{"formula": "Cu2HgSnSe2Te2", "sg": "Fmm2", "case": "neutral vacancy on the copper sublattice (V_Cu), 32-atom cell", "xc": "PBEsol", "density of states within about 0.4 eV of the Fermi level [states/eV per atom]": 0.321}
{"formula": "TiAu4", "sg": "C2/m", "case": "nickel replacing titanium (Ni_Ti), 1 in 6", "xc": "PBEsol", "density of states within about 0.4 eV of the Fermi level [states/eV per atom]": 0.566}
{"formula": "Mg3Zn8Al", "sg": "R3m", "case": "Ca substituting for Mg (next to 1 Al, 3 Mg and 12 Zn), 16.7% Ca", "xc": "AM05", "density of states within about 0.4 eV of the Fermi level [states/eV per atom]": 0.326}
{"formula": "HfZr2NbN4", "sg": "P4/mmm", "case": "sodium replacing zirconium (Na_Zr), 1 in 8", "xc": "PBEsol", "density of states within about 0.4 eV of the Fermi level [states/eV per atom]": 0.322}